Computed values

Na2RuO2Cl4 (I4/mmm) was studied in r2SCAN, where its volume equals 20.0 Å³/atom.